DFT results

Ru6NbTa2Ti3 [P-3m1, trigonal] | GGA-PBEsol | electronic density of states near the Fermi level (within about 0.4 eV) 1.093 states/eV per atom
CuAgLa, (110) film, around 8 Å in thickness, indices relative to the ordered structure's axes, outermost La exchanged for Y | GGA-PBEsol | electronic density of states near the Fermi level (within about 0.2 eV) 0.703 states/eV per atom
WCdSe4 [Pnc2, orthorhombic] | HSE | calculated band-gap energy 0.0 eV
La2Ag2Sn3 [P21/m], neutral La vacancy (12-fold site), 28-atom cell, from the pure elements | GGA-PBEsol | defect formation energy 3.5 eV
Zn3Cd5SeTe7 [Pmm2] | M08-SO | absorption edge at α = 10 μm⁻¹ 3.698 eV | reflectivity at 589 nm 19.16 % | refractive index at a wavelength of 589 nm 2.557
(11-20)-oriented PdCo5 surface [P-3m1, trigonal], slab thickness = 7.6 Å | r²SCAN | mean nearest-neighbour distance 2.376 Å | slab thickness between the outermost nuclei 7.014 Å | shortest interatomic contact 2.298 Å
AlInAsSb [P3m1, trigonal], neutral Al antisite on the As site, cell size N_atoms = 36 | BEEF-vdW (remark: doubtful) | total spin moment ms of the cell 0.247 μ_B | largest atomic spin magnetic moment 0.016 μ_B
NiMo3 [Pm-3n, cubic], Pb at the Mo position, sublattice concentration 1/24 | HISS | electronic density of states near the Fermi level (within about 0.4 eV) 0.681 states/eV per atom
GaCoRhNb [I-4m2, tetragonal], neutral Co antisite on the Nb site, cell size N_atoms = 32 | HSE | electronic density of states near the Fermi level (within about 0.4 eV) 0.207 states/eV per atom
(100)-oriented YHOSe surface [P21/m, monoclinic], slab thickness = 15.4 Å | r²SCAN | EA 2.8 eV
CsCo3O6 [C2/m] | GGA-PBEsol | lowest q = 0 optical phonon frequency ν_opt (minus sign if imaginary) 39.49 1/cm
Ge2SbS3 [P-1, triclinic], neutral Ge-site vacancy (3-fold site), cell size N_atoms = 36 | rVV10 | electronic density of states near the Fermi level (within about 0.4 eV) 0.277 states/eV per atom
(11-20)-oriented ZnCuBa2 surface [R3m, rhombohedral], slab thickness = 4.5 Å | vdW-DF | electron work function 1.2 eV
Zr2Zn2Ag3CuSe8 [C2, monoclinic] | GGA-PBEsol | formation energy from the elements -0.6 eV atom⁻¹
Zr3CaN4 [P63/mmc, hexagonal], neutral Zr-site vacancy (site 2 of 2), cell size N_atoms = 48 | GGA-PBEsol | electronic density of states near the Fermi level (within about 0.4 eV) 0.210 states/eV per atom
Pt12FeV3 [P4/mmm, tetragonal] | PBEsol+SOC | electronic density of states near the Fermi level (within about 0.4 eV) 1.109 states/eV per atom | largest atomic spin magnetic moment 3.216 μ_B | maximum absolute local orbital moment 0.087 μ_B
Al5IrHf [P4/mmm, tetragonal], neutral Hf antisite on the Ir site, relative to the pure elements, supercell of 56 atoms | r²SCAN | defect formation energy 5.3 eV
RbNiBr3 (rubidium nickel tribromide) [P63/mmc, hexagonal] | r²SCAN (remark: not the ground state) | largest atomic spin magnetic moment 1.545 μ_B
AlIn7Sb8 [Amm2, orthorhombic], neutral Al antisite on the Sb site (site 4 of 4), relative to the pure elements, supercell of 32 atoms | HSE (remark: doubtful: it includes the strain energy of another functional's geometry) | defect formation energy 2.3 eV
Na3NbSe4 [I-43m], neutral Nb-on-Na antisite, 32-atom cell, from the pure elements | GGA-PBEsol | defect formation energy 2.7 eV
(110)-oriented HfTe2Cl2 surface [C2/m, monoclinic], slab thickness = 10.7 Å | GGA-PBEsol | mean nearest-neighbour distance 2.623 Å | slab thickness between the outermost nuclei 10.91 Å | shortest interatomic contact 2.341 Å
(101)-oriented In4AuNi surface [P4/mmm, tetragonal], slab thickness = 3.7 Å | r²SCAN+rVV10 | electron work function 4.1 eV
(010)-oriented Cu4Co3 surface [Imm2, orthorhombic], slab thickness = 8.9 Å | r²SCAN | calculated band-gap energy 0.0 eV
Ga2Te2S3 [C2/m, monoclinic] | r²SCAN+D3(BJ) (remark: doubtful) | reciprocal of the direction-averaged inverse hole effective mass 0.227 m0 | VRH Poisson's ratio 0.242